Computed values

DD-PBE0 gives one H sitting in an O vacancy of amorphous In-Ga oxide having In:Ga = 1:1 (mean over sites) (remark: a learned potential made the glass; not checked against measurements) a reaction energy (eV/H) for vacancy filling from gaseous H₂, empty q = 0, filled q = +1, Fermi level pinned at the CBM, negative = favorable of 0.09 eV and a reaction energy (eV/H) for vacancy filling from gaseous H₂, empty q = +2, filled q = +1, Fermi level pinned at the CBM, negative = favorable of -0.73 eV.
r2SCAN-D4/SMD//B3LYP-D4 with no outer waters gives the aqueous conversion of [FeF2(OH)(H2O)3] (distorted octahedral, sextet) to [FeF2(OH)(H2O)2] (trigonal bipyramidal, sextet) (balanced by liquid water) (remark: not checked against measurements) a change in standard Gibbs free energy at 25 °C of -0.2 kJ/mol.
LDA on r2SCAN+rVV10 geometries predicts that a freestanding (001)-oriented HfO₂ thin film 6 cation layers thick, cut from the ferroelectric orthorhombic Pca2_1 phase (polar axis c, with 1 × (O replaced by N on the positive face and H⁺ added on the negative face) per 26 Å² cell) (remark: not checked against measurements; sensitive to the arrangement of H) has a vacuum level of the positively polarized surface relative to the negatively polarized surface of 0.54 eV.
r2SCAN+rVV10 predicts that XeF₂ on H-terminated Si(110), all top-layer Si dangling bonds capped by H (coverage 0.80 per nm², intact) (remark: at best metastable, as a reacted form is lower in r2SCAN+rVV10) has a slab deformation energy of 0.00 eV, an adsorbate deformation energy of 0.00 eV, an interaction energy of the deformed adsorbate and surface of -0.23 eV, an E_ads,nl (nonlocal dispersion part of the adsorption energy) of -0.14 eV, a change in zero-point vibrational energy on adsorption of 0.01 eV and a highest harmonic wavenumber of the adsorbate of 538 cm^-1.
B3LYP-D4/C-PCM gives the second transition state in the aqueous cleavage of the Si-N bond of Si(OSi(OH)3)(OH)2-NHSiH3 (a cluster model of nitride with silica on it) by HF (3 further explicit waters, etchant at 1 mol/L, associative path; at this point: Si-N breaks) a Si–N distance to the leaving group of 2.449 angstrom and a magnitude of the imaginary wavenumber of 167 cm^-1.
RPBE gives diffusion of the Ni self-interstitial along the (101) twin boundary in MnP-type NiSi (remark: not checked against measurements) a defect segregation energy with respect to bulk NiSi (negative = bound) of -1.38 eV.
LC-ωPBE predicts that three-coordinated Si defect (2 × Si, 1 × O neighbors) near the interface of Si(001) with HfO₂ (0.4 Å into the Si from interface 1, the upper (001) face of Si against HfO2, total charge 0, reaction: Si• + H2 → Si-H + H) (remark: one path at one site in one model; the released atom ends up bonded, not free; an end point may not be fully relaxed; more than one step, with one saddle converged; the same calculation in HSE06 missed its lab check) has a forward activation energy of 0.73 eV.
rev-vdW-DF2 predicts that CH₃CH₂CH₂ adsorbed on the Mo (321) facet has a d_min(C–Mo), adsorbate C to surface Mo of 2.26 angstrom, a d_min(H–Mo), adsorbate H to surface Mo of 1.98 angstrom, a r_max(C–C), adsorbate-internal bonds of 1.53 angstrom and an internal C-H bond length of the adsorbate of 1.18 angstrom.